DFT results

With r²SCAN, we obtain for Mo1 P1 [P-6m2, #187] (WC-type, (0001)[2-1-10] shear, other stress components relaxed) a distance between the Mo-P neighbours that the load stretches most (at 0% shear strain) of 2.453 Å, a distance between the Mo-P neighbours that the load stretches most (at 1.4% shear strain) of 2.469 Å, a distance between the Mo-P neighbours that the load stretches most (at 3.5% shear strain) of 2.493 Å, a distance between the Mo-P neighbours that the load stretches most (at 7% shear strain) of 2.536 Å, a distance between the Mo-P neighbours that the load stretches most (at 10.5% shear strain) of 2.583 Å and a distance between the Mo-P neighbours that the load stretches most (at 14% shear strain) of 2.635 Å.